Relaxed structures from a DFT study of SiHI2 adsorbed on Si/Ti-terminated C54-TiSi2(131) (axes a < b < c)

They can include metastable forms and reference structures, such as a clean host or a free molecule. Learned potentials proposed many of the starting structures, and made any amorphous part.

A slab (HI2Si49Ti24), relaxed in rev-vdW-DF2 with the first 36 atoms held:
76
Lattice="11.2998 0 0 -0.3276 9.7828 0 0 0 25" pbc="T T F"
Ti 2.534 0.134 6.02
Si -0.004 1.211 6
Si 8.731 2.317 6.04
Ti 6.192 3.394 6.02
Si 3.653 4.472 6
Si 1.088 5.578 6.04
Ti 9.849 6.655 6.02
Si 7.311 7.733 6
Si 4.746 8.839 6.04
Si 6.667 0.95 6.575
Si 4.103 2.057 6.615
Ti 1.564 3.134 6.596
Si 10.325 4.211 6.575
Si 7.76 5.317 6.615
Ti 5.221 6.395 6.596
Si 2.682 7.472 6.575
Si 0.117 8.578 6.615
Ti 8.879 9.656 6.596
Si 4.083 0.167 8.302
Si 1.518 1.274 8.342
Ti 10.279 2.351 8.322
Si 7.74 3.428 8.302
Si 5.175 4.535 8.342
Ti 2.636 5.612 8.322
Si 0.098 6.689 8.302
Si 8.832 7.796 8.342
Ti 6.294 8.873 8.322
Si 8.189 1.013 8.918
Ti 5.651 2.09 8.898
Si 3.112 3.168 8.878
Si 0.547 4.274 8.918
Ti 9.308 5.351 8.898
Si 6.769 6.428 8.878
Si 4.204 7.535 8.918
Ti 1.666 8.612 8.898
Si 10.427 9.69 8.878
Si 0.518 2.393 10.623
Si 4.182 5.638 10.638
Ti 10.353 7.859 10.642
Si 7.831 8.913 10.622
Si 5.602 0.247 10.68
Ti 3.05 1.317 10.682
Si 9.252 3.52 10.686
Ti 6.712 4.588 10.674
Si 1.62 6.773 10.679
Ti 9.73 1.044 11.18
Si 7.229 2.14 11.179
Ti 2.089 4.287 11.241
Si 10.864 5.417 11.188
Ti 5.766 7.553 11.18
Si 3.241 8.654 11.201
Si 0.951 0.005 11.254
Si 4.619 3.244 11.281
Si 8.27 6.525 11.289
Si 0.606 7.846 12.801
Ti 7.128 0.271 12.888
Si 4.679 1.235 12.901
Ti 10.794 3.532 12.883
Si 8.333 4.551 12.912
Si 1.959 2.416 12.976
Si 5.639 5.749 12.979
Ti 3.095 6.814 12.952
Si 9.292 9.001 12.954
Ti 6.205 3.249 13.438
Si 3.699 4.245 13.442
Si 1.037 5.418 13.449
Si 11.183 1.055 13.492
Si 8.746 2.1 13.518
Ti 9.866 6.54 13.544
Si 7.284 7.56 13.491
Si 4.84 8.54 13.516
Ti 2.227 9.724 13.555
Si 2.244 7.292 15.277
I 10.943 7.065 16.12
I 2.64 0.224 16.253
H 2.825 6.924 16.616

A slab (HI2Si49Ti24), relaxed in rev-vdW-DF2 with the first 36 atoms held:
76
Lattice="11.2998 0 0 -0.3276 9.7828 0 0 0 25" pbc="T T F"
Ti 2.534 0.134 6.02
Si -0.004 1.211 6
Si 8.731 2.317 6.04
Ti 6.192 3.394 6.02
Si 3.653 4.472 6
Si 1.088 5.578 6.04
Ti 9.849 6.655 6.02
Si 7.311 7.733 6
Si 4.746 8.839 6.04
Si 6.667 0.95 6.575
Si 4.103 2.057 6.615
Ti 1.564 3.134 6.596
Si 10.325 4.211 6.575
Si 7.76 5.317 6.615
Ti 5.221 6.395 6.596
Si 2.682 7.472 6.575
Si 0.117 8.578 6.615
Ti 8.879 9.656 6.596
Si 4.083 0.167 8.302
Si 1.518 1.274 8.342
Ti 10.279 2.351 8.322
Si 7.74 3.428 8.302
Si 5.175 4.535 8.342
Ti 2.636 5.612 8.322
Si 0.098 6.689 8.302
Si 8.832 7.796 8.342
Ti 6.294 8.873 8.322
Si 8.189 1.013 8.918
Ti 5.651 2.09 8.898
Si 3.112 3.168 8.878
Si 0.547 4.274 8.918
Ti 9.308 5.351 8.898
Si 6.769 6.428 8.878
Si 4.204 7.535 8.918
Ti 1.666 8.612 8.898
Si 10.427 9.69 8.878
Ti 3.045 1.328 10.641
Si 0.515 2.383 10.626
Si 4.175 5.645 10.623
Si 7.844 8.894 10.624
Si 5.598 0.251 10.676
Si 9.264 3.513 10.677
Ti 6.705 4.586 10.681
Si 1.614 6.78 10.692
Ti 10.374 7.842 10.662
Ti 9.724 1.036 11.203
Si 7.205 2.15 11.19
Ti 2.087 4.301 11.208
Si 10.885 5.404 11.188
Ti 5.754 7.543 11.207
Si 3.241 8.669 11.206
Si 4.604 3.253 11.267
Si 8.283 6.505 11.277
Si 0.63 9.778 11.291
Si 4.638 1.291 12.846
Ti 7.123 0.273 12.891
Si 1.998 2.458 12.944
Ti 10.81 3.544 12.894
Si 8.32 4.538 12.937
Ti 3.159 6.784 12.897
Si 0.694 7.804 12.899
Si 5.627 5.712 12.967
Si 9.33 8.977 12.969
Si 11.26 1.037 13.445
Si 7.337 7.534 13.44
Si 8.815 2.123 13.472
Ti 6.184 3.239 13.514
Si 3.61 4.293 13.493
Si 1.108 5.376 13.542
Ti 9.869 6.509 13.456
Si 4.73 8.651 13.469
Ti 2.543 0.016 13.595
Si 7.221 1.295 15.125
H 6.612 2.756 15.365
I 2.69 0.292 16.186
I 8.063 0.976 17.426

A slab (HI2Si49Ti24), relaxed in rev-vdW-DF2 with the first 36 atoms held:
76
Lattice="11.2998 0 0 -0.3276 9.7828 0 0 0 25" pbc="T T F"
Ti 2.534 0.134 6.02
Si -0.004 1.211 6
Si 8.731 2.317 6.04
Ti 6.192 3.394 6.02
Si 3.653 4.472 6
Si 1.088 5.578 6.04
Ti 9.849 6.655 6.02
Si 7.311 7.733 6
Si 4.746 8.839 6.04
Si 6.667 0.95 6.575
Si 4.103 2.057 6.615
Ti 1.564 3.134 6.596
Si 10.325 4.211 6.575
Si 7.76 5.317 6.615
Ti 5.221 6.395 6.596
Si 2.682 7.472 6.575
Si 0.117 8.578 6.615
Ti 8.879 9.656 6.596
Si 4.083 0.167 8.302
Si 1.518 1.274 8.342
Ti 10.279 2.351 8.322
Si 7.74 3.428 8.302
Si 5.175 4.535 8.342
Ti 2.636 5.612 8.322
Si 0.098 6.689 8.302
Si 8.832 7.796 8.342
Ti 6.294 8.873 8.322
Si 8.189 1.013 8.918
Ti 5.651 2.09 8.898
Si 3.112 3.168 8.878
Si 0.547 4.274 8.918
Ti 9.308 5.351 8.898
Si 6.769 6.428 8.878
Si 4.204 7.535 8.918
Ti 1.666 8.612 8.898
Si 10.427 9.69 8.878
Ti 3.046 1.323 10.631
Si 0.534 2.383 10.622
Si 4.177 5.655 10.624
Si 5.616 0.252 10.677
Si 9.276 3.505 10.681
Ti 6.692 4.59 10.677
Si 1.607 6.774 10.681
Ti 10.368 7.843 10.672
Si 7.823 8.944 10.661
Ti 9.751 1.048 11.211
Si 7.225 2.138 11.218
Ti 2.109 4.301 11.168
Si 10.88 5.395 11.211
Ti 5.739 7.561 11.189
Si 3.243 8.668 11.18
Si 4.596 3.265 11.269
Si 8.26 6.562 11.261
Si 0.632 9.773 11.274
Si 4.597 1.284 12.782
Si 8.183 4.652 12.79
Ti 10.825 3.526 12.925
Ti 3.143 6.787 12.873
Si 0.69 7.771 12.893
Ti 7.091 0.339 13.031
Si 2.008 2.478 12.959
Si 5.613 5.746 13.017
Si 9.26 8.974 12.985
Si 0.042 0.972 13.445
Si 8.853 2.041 13.487
Ti 6.168 3.226 13.537
Si 3.603 4.309 13.479
Si 1.169 5.318 13.505
Si 7.186 7.6 13.486
Si 4.699 8.639 13.501
Ti 2.206 9.774 13.452
Ti 9.855 6.48 13.573
Si 9.214 4.121 14.803
I 6.124 1.525 15.718
H 8.403 3.901 16.039
I 9.823 6.928 16.215

A slab (HI2Si49Ti24), relaxed in rev-vdW-DF2 with the first 36 atoms held:
76
Lattice="11.2998 0 0 -0.3276 9.7828 0 0 0 25" pbc="T T F"
Ti 2.534 0.134 6.02
Si -0.004 1.211 6
Si 8.731 2.317 6.04
Ti 6.192 3.394 6.02
Si 3.653 4.472 6
Si 1.088 5.578 6.04
Ti 9.849 6.655 6.02
Si 7.311 7.733 6
Si 4.746 8.839 6.04
Si 6.667 0.95 6.575
Si 4.103 2.057 6.615
Ti 1.564 3.134 6.596
Si 10.325 4.211 6.575
Si 7.76 5.317 6.615
Ti 5.221 6.395 6.596
Si 2.682 7.472 6.575
Si 0.117 8.578 6.615
Ti 8.879 9.656 6.596
Si 4.083 0.167 8.302
Si 1.518 1.274 8.342
Ti 10.279 2.351 8.322
Si 7.74 3.428 8.302
Si 5.175 4.535 8.342
Ti 2.636 5.612 8.322
Si 0.098 6.689 8.302
Si 8.832 7.796 8.342
Ti 6.294 8.873 8.322
Si 8.189 1.013 8.918
Ti 5.651 2.09 8.898
Si 3.112 3.168 8.878
Si 0.547 4.274 8.918
Ti 9.308 5.351 8.898
Si 6.769 6.428 8.878
Si 4.204 7.535 8.918
Ti 1.666 8.612 8.898
Si 10.427 9.69 8.878
Ti 6.704 4.583 10.63
Si 4.192 5.644 10.622
Si 7.835 8.916 10.625
Si 5.592 0.252 10.681
Ti 3.054 1.321 10.671
Si 0.509 2.422 10.662
Si 9.275 3.513 10.677
Si 1.635 6.765 10.68
Ti 10.349 7.851 10.677
Ti 9.724 1.04 11.19
Si 7.229 2.146 11.181
Ti 2.109 4.309 11.21
Si 10.884 5.399 11.22
Ti 5.767 7.562 11.168
Si 3.239 8.656 11.211
Si 0.946 0.039 11.262
Si 4.617 3.251 11.273
Si 8.252 6.527 11.27
Si 8.254 4.545 12.78
Si 0.541 7.91 12.788
Ti 7.128 0.265 12.873
Si 4.675 1.25 12.893
Ti 3.183 6.786 12.924
Si 1.944 2.453 12.987
Ti 10.749 3.6 13.031
Si 5.666 5.738 12.958
Si 9.27 9.005 13.017
Si 3.7 4.231 13.444
Si 11.172 1.078 13.486
Si 8.684 2.117 13.502
Ti 6.191 3.252 13.452
Si 1.22 5.29 13.497
Ti 9.824 6.487 13.538
Si 7.26 7.569 13.479
Si 4.825 8.579 13.506
Ti 2.213 9.741 13.573
Si 1.57 7.379 14.8
I 9.775 4.783 15.716
H 0.756 7.161 16.034
I 2.509 0.413 16.214

A slab (HI2Si49Ti24), relaxed in rev-vdW-DF2 with the first 36 atoms held:
76
Lattice="11.2998 0 0 -0.3276 9.7828 0 0 0 25" pbc="T T F"
Ti 2.534 0.134 6.02
Si -0.004 1.211 6
Si 8.731 2.317 6.04
Ti 6.192 3.394 6.02
Si 3.653 4.472 6
Si 1.088 5.578 6.04
Ti 9.849 6.655 6.02
Si 7.311 7.733 6
Si 4.746 8.839 6.04
Si 6.667 0.95 6.575
Si 4.103 2.057 6.615
Ti 1.564 3.134 6.596
Si 10.325 4.211 6.575
Si 7.76 5.317 6.615
Ti 5.221 6.395 6.596
Si 2.682 7.472 6.575
Si 0.117 8.578 6.615
Ti 8.879 9.656 6.596
Si 4.083 0.167 8.302
Si 1.518 1.274 8.342
Ti 10.279 2.351 8.322
Si 7.74 3.428 8.302
Si 5.175 4.535 8.342
Ti 2.636 5.612 8.322
Si 0.098 6.689 8.302
Si 8.832 7.796 8.342
Ti 6.294 8.873 8.322
Si 8.189 1.013 8.918
Ti 5.651 2.09 8.898
Si 3.112 3.168 8.878
Si 0.547 4.274 8.918
Ti 9.308 5.351 8.898
Si 6.769 6.428 8.878
Si 4.204 7.535 8.918
Ti 1.666 8.612 8.898
Si 10.427 9.69 8.878
Si 0.525 2.376 10.637
Ti 6.695 4.598 10.642
Si 4.174 5.653 10.622
Si 7.832 8.915 10.623
Si 5.594 0.259 10.686
Ti 3.054 1.327 10.675
Si 9.262 3.512 10.679
Si 1.616 6.768 10.68
Ti 10.365 7.839 10.682
Ti 9.731 1.026 11.242
Si 7.207 2.155 11.189
Ti 2.108 4.292 11.179
Si 10.883 5.393 11.201
Ti 5.745 7.566 11.181
Si 3.244 8.662 11.179
Si 4.612 3.264 11.289
Si 8.265 6.527 11.255
Si 0.634 9.766 11.281
Si 8.248 4.585 12.8
Ti 7.137 0.271 12.884
Si 4.675 1.29 12.914
Ti 3.143 6.792 12.888
Si 0.695 7.756 12.901
Si 1.981 2.489 12.981
Ti 10.737 3.553 12.951
Si 5.635 5.739 12.953
Si 9.273 8.937 12.978
Si 0.043 0.984 13.442
Ti 2.219 9.77 13.439
Si 8.679 2.158 13.45
Ti 6.208 3.279 13.544
Si 3.625 4.299 13.492
Si 1.183 5.278 13.516
Si 7.196 7.577 13.493
Si 4.76 8.623 13.518
Ti 9.869 6.463 13.553
Si 9.885 4.031 15.276
I 7.284 3.802 16.121
I 9.954 6.741 16.252
H 10.467 3.655 16.614
